Formula, Symmetry, System, Theory, Result
Rh-Co compound RhCo, "P4mm, no. 99", "(110) surface plane, 5.5 Å film", r²SCAN, "near-Fermi-level density of states (DOS, window half-width ≈ 0.2 eV) 1.154 states/eV per atom; spin polarization near EF -41.26 %; max. atomic spin moment ms 2.181 μ_B"
ordered Na0.5Li0.5O (11-20) surface, "P6_3/mmc, no. 194", 4.9 Å film, r²SCAN+D4, electron affinity 1.54 eV